{"compound": "Gd6ZnAl", "space_group": "P4/mmm", "method": "GGA-PBE", "density [g/cm³]": 7.54, "energy above competing phases [meV/atom]": 31, "cohesive energy [eV/atom]": 3.50, "states at Fermi level [per eV per atom]": 1.17}
{"compound": "tetragonal GaInPt", "space_group": "P4/nmm, tetragonal", "method": "r²SCAN", "net magnetic moment [μB per atom]": 0.00}
{"compound": "triclinic FeLiF4", "space_group": "P-1, triclinic", "method": "r²SCAN", "calculated band gap [eV]": 2.76}
{"compound": "monoclinic Al2MgH8", "space_group": "C2, monoclinic", "system": "spin-restricted", "method": "vdW-DF-cx", "volume [Å³ per atom]": 10.8}
{"compound": "KBS2O8", "space_group": "P1", "system": "compare: structure", "method": "BEEF-vdW against the same structure", "energy in BEEF-vdW above the lower structure in its try's report [meV per atom]": 57}
{"compound": "tetragonal TiRb3Cl4F2", "space_group": "I4/mmm, tetragonal", "method": "r2SCAN+rVV10", "net magnetic moment [μB per atom]": 0.00}
{"compound": "CsFeO2", "space_group": "I-42d", "system": "double counting: following, kelvin: 600", "method": "PBEsol+DMFT at 600 K", "magnetic ions' share of the states at the poorer edge of the gap by DMFT, taken as 0 if there is no gap or a wide band sets it [%]": 48}
{"compound": "rhombohedral CrS", "space_group": "R-3, rhombohedral", "method": "HSE06", "calculated band gap [eV]": 1.62}